Simulation summary

Q: What does DFT-r2SCAN give for an ordered alloy with Ga substituting for 1 of 4 In atoms in InP (F$\bar{4}$3m) (neutral In3GaP4 cell of symmetry P-43m, in shear on (111) along [11-2], other stresses relaxed)?
A: The d(In–P) of the most stretched bond at shear strain γ = 17.5% is 2.590 Å, the d(In–P) of the most stretched bond at shear strain γ = 21% is 2.599 Å, the d(In–P) of the most stretched bond at shear strain γ = 24.5% is 2.609 Å, the d(In–P) of the most stretched bond at shear strain γ = 28% is 2.620 Å, the d(In–P) of the most stretched bond at shear strain γ = 31.5% is 2.630 Å and the d(In–P) of the most stretched bond at shear strain γ = 35% is 2.644 Å.